Simulation summary

Calculations on the (310) surface of Na2PdP [Cmcm] with DFT-PBEsol yield a surface energy of 0.6 J/m^2.
With DFT-r2SCAN, we obtain for Lu3Fe7Co2 [R-3m] a net magnetization of 1.5 μ_B/atom.
With Boltzmann equation in r2SCAN+rVV10, we obtain for ordered Mg₀.₅Hg₀.₅Te [R3m] an off-diagonal share of the lattice thermal conductivity at 300 K from r2SCAN Boltzmann transport of 5.48 %, a ratio of κL in the most conductive direction to that in the least conductive at 300 K (Boltzmann transport, r²SCAN) of 1.57, a minimum over directions of the lattice thermal conductivity (LTC) at 300 K using r²SCAN with a dispersion correction of 1.13 W m-1 K-1, a r2SCAN Boltzmann-equation mean phonon linewidth relative to frequency at 300 K of 5.80 % and a κl,avg (300 K, phonon BTE, r2SCAN) of 1.56 W m-1 K-1.
With DFT-r2SCAN, we obtain for the (101) surface of La3SbO7 [Cmcm] (remark: may be polar) a surface energy of 1.3 J/m^2.
With optB86b-vdW, we obtain for CaAg2(CO3)2 [P-1] a V/N of 13 A^3/atom.
Calculations on the (011̄2) facet of ZnRh₃Sc₂ [P3̄m1] with DFT-r2SCAN yield a surface energy of 1.9 J/m^2.
Calculations on Cd₄CuSe₅ [I4̄] with anisotropic Eliashberg theory in r2SCAN yield an anisotropic Migdal–Eliashberg critical temperature Tc calculated with r²SCAN of 0.0 K.
Calculations on Al₄CdAs₄S [R3m] with DD-RSH-CAM with spin-orbit coupling yield an offset of the lowest direct gap above the band gap calculated with DD-RSH-CAM of 0.17 eV.
Calculations on hexagonal perovskite Ta₄Ba₅O₁₅ with a fit to the RPA's screening (on r2SCAN's bands) yield a range-separation parameter of 1.41 Å⁻¹.
With DFT-r2SCAN, we obtain for ZnY₂N [Cmcm] an intrinsic (phonon-limited) resistivity along the easy transport direction at 300 K of 25.67 μΩ-cm.
Calculations on TaRhO₄ [I4₁md] with derived from AMSET without the carriers' screening of phonons (r2SCAN's bands fitted to HSE06's, with spin-orbit coupling), and from the phonons' Boltzmann equation (r2SCAN) yield a maximum p-type thermoelectric figure of merit at 600 K (κL scaled from 300 K) of 0.0306.
With r2SCAN+U+rVV10, we obtain for CuRbO₂ [Cmcm] a shear modulus G of 16 GPa and a modulus of elasticity in tension of 43 GPa.
With r2SCAN+rVV10, we obtain for CaPdIn2 [Cmcm] a net magnetization of 0.0 μ_B/atom.
With strained cells' levels (r2SCAN, without spin-orbit coupling), we obtain for Zn5In2S8 [I-4m2] a deformation potential constant for holes of 1.3 eV.
Calculations on Ir₃Zr₂Si₅ [Ibam] with DFT-r2SCAN yield a shear modulus G of 80 GPa and a modulus of elasticity in tension of 213 GPa.
With DFT-PBEsol, we obtain for Ni₃Hf₃Sb₄ [I4̄3d] a ρ_calc of 10.99 g/cm^3 and a decomposition energy (negative if stable) of -9 meV/atom.
With HSE06+D3, we obtain for Bi3In5Se12 [Ia-3d] a net magnetization of 0.0 μ_B/atom.
Calculations on NiBa₃O₄ [R3c] with DFT-r2SCAN yield a bulk modulus K of 78 GPa.
Calculations on the (0001) surface of HoMg2Co9 [R-3m] with DFT-r2SCAN yield a surface energy of 1.8 J/m^2.
With DFT-r2SCAN, we obtain for the (10-11) surface of Rh3Cu [R-3m] a workfunction of 4.9 eV.
Calculations on RuAsP [P2/m] (bands: hse06, direction: fastest, kelvin: 300, field: 100, length: 50, screening: 0.0055) with ensemble Monte Carlo (on r2SCAN's valleys corrected by HSE06, with an input set by hand) (remark: with an input chosen by hand) yield a Monte Carlo electron mobility along the field of 670 cm²/(V s).
With DFT-r2SCAN, we obtain for the (102) surface of CdZn3S4 [I-42m] a valence band maximum below the vacuum level of 6.3 eV.
Calculations on Heusler SnCrRu₂ with DFT-r2SCAN yield a V/N of 15 A^3/atom.
With DFT-PBEsol, we obtain for HfMgB₄ [P6/mmm] a ρ_calc of 7.01 g/cm^3, a decomposition energy (negative if stable) of 33 meV/atom and a DOS(EF) of 0.12 per eV per atom.
Calculations on ScGe₂ [Cmcm] (compare: mixture) with DFT-PBEsol yield a PBEsol equilibrium volume of 17.78 A^3/atom and a PBEsol formation energy of -0.658 eV per atom.
With DFT-r2SCAN, we obtain for the (331) surface of Sm [Fm-3m] a surface energy of 1.0 J/m^2.
Calculations on PdSmH₃ [Cmcm] with HSE06+D3 yield a ρ_calc of 8.33 g/cm^3 and a decomposition energy (negative if stable) of 47 meV/atom.
With DFT-r2SCAN, we obtain for the (001) facet of GaFe₃Si₂ [P4/mmm] (NM calculation) a workfunction of 4.4 eV.
Calculations on Sn₂Se₃ [P3̄m1] with r2SCAN+rVV10 yield an E_form of -0.4 eV per atom.
Calculations on the (100) facet of ZrMgLi₂O₄ [I4̄m2] with DFT-r2SCAN yield a surface energy of 1.0 J/m^2.
With r2SCAN with the gap of HSE06, with independent particles, we obtain for TiPb₃O₅ [P2₁] a maximum principal long-wavelength index of refraction of 2.25 and an effective single-oscillator energy of 6.8 eV.
With DFT-r2SCAN, we obtain for Au₂BaP₄ [Fddd] a net magnetization of 0.0 μ_B/atom.